Q: What does r2SCAN give for TiWO4 (space group C2/m)?
A: The mean separation ⟨d⟩ between titanium and its 6 closest neighbors is 2.035 Å.

Task: estimate the r2SCAN result for Zr2Ti3VN8 (space group Cm).
Answer: mean separation ⟨d⟩ between titanium and its 6 closest neighbors 2.064 Å and mean separation ⟨d⟩ between vanadium and its 6 closest neighbors 2.022 Å

Q: What does r2SCAN give for TiRuIr2O8 (space group Imm2)?
A: The mean separation ⟨d⟩ between titanium and its 6 closest neighbors is 1.964 Å.

Task: estimate the rev-vdW-DF2 result for In2TiSe3 (space group P21/m).
Answer: mean separation ⟨d⟩ between titanium and its 6 closest neighbors 2.604 Å